Calculations on the (100) surface of TiPdAu2 [Pmmn] (7.0 Å film) with WC yield a calculated energy gap of 0.00 eV.
Calculations on SrCaScAgTe4 [P2/m] with hybrid DFT (HSE06) yield a calculated energy gap of 1.06 eV.
Calculations on HfZrBr4Cl2 [C2] with HSE06+D3(BJ) yield a calculated energy gap of 0.44 eV.
With DFT (LDA), we obtain for the (001) MnP-type nickel monosilicide surface [Pnma] (d_slab = 5.5 Å) a calculated energy gap of 0.00 eV. When bulk NiSi (Pnma) is measured, the band gap is 0 eV (metallic, no gap).
With hybrid DFT (HSE06), we obtain for the (001) Ag6Al surface [I4/mmm] (d_slab = 13.5 Å) a calculated energy gap of 0.00 eV.
With hybrid DFT (HSE06), we obtain for Fe2NiAs [I4/mmm] a calculated energy gap of 0.00 eV.
With hybrid DFT (HSE06), we obtain for scheelite-type hafnium germanate a calculated energy gap of 6.23 eV.
Calculations on the (100) UPAs surface [P4/nmm] (d_slab = 9.5 Å) with DFT-PBEsol yield a calculated energy gap of 0.00 eV.